First-principles data

NbSnSb (No. 69) by r²SCAN+rVV10 => width of the hyperbolic range of photon energy 0.00 eV, chroma C* 1, lightness L* 77, redness a* 0.00, yellowness b* -1, least plasma energy over polarisations 2.75 eV